Simulation summary

formula, symmetry, functional, magnetic moment per atom [μ_B/atom]
Chevrel phase CaMo6S8, -, DFT-r2SCAN, 0.00
CaZn7Ni8O16, R-3m, r2SCAN+U, 0.00
Pd2Se, "Pnma, orthorhombic", r2SCAN+rVV10, 0.00
B2CrNb2, "P4/mbm, tetragonal", DFT-PBEsol, 0.00
O40SiSr24Ti7, "I-4m2, tetragonal", r2SCANh, 0.00
GeSc3Se2, "Fddd, orthorhombic", r2SCAN+rVV10, 0.00
BaO3Sn2, "C2/c, monoclinic", DFT-r2SCAN, 0.00
manganotapiolite (MnO6Ta2), -, DFT-r2SCAN, 0.00